Simulation summary

DFT-PBEsol predicts that Ti7MnGe4 in C2/m has a cell length a of 5.079 Å, a b-axis lattice constant of 14.09 Å, a lattice constant c of 5.089 Å, a mass per unit volume of 6.230 g cm⁻³, a mean NN distance of 2.553 Å and an angle between the a and c axes of the conventional cell of 94.96 degrees.